Simulation summary

Compound & Space group & System & Theory & Remark & Result \\
\hline
BN & F-43m & carbon–vacancy defect pair (C_B–V_B), in its lowest form at each charge & HSE06 hybrid DFT & not checked against measurements & change in formation energy at a hydrostatic volume change of -1.5% (charge -1, Fermi level at the valence band top) 7 meV; change in formation energy at a hydrostatic volume change of +1.5% (charge -1, Fermi level at the valence band top) -18 meV; change in formation energy at -2% biaxial strain in the (001) plane in the most favourable orientation (charge -1, Fermi level at the valence band top) -218 meV; change in formation energy at +2% biaxial strain in the (001) plane in the most favourable orientation (charge -1, Fermi level at the valence band top) -356 meV; change in formation energy at -1% strain under uniaxial stress along [110] in the most favourable orientation (charge -1, Fermi level at the valence band top) -108 meV; change in formation energy at +1% strain under uniaxial stress along [110] in the most favourable orientation (charge -1, Fermi level at the valence band top) -90 meV \\
TaN & P-6m2 & copper diffusion by exchange with a vacancy, on Ta's site, paired with a vacancy of Ta & RPBE on r2SCAN geometries & not checked against measurements; activation energies built on it missed their lab check & migration barrier (within the (001) plane) 2.90 eV; upper bound on the migration barrier (in all three dimensions) 4.20 eV; top of the highest hop in which the guest moves (above the lowest guest-vacancy pair) 1.03 eV \\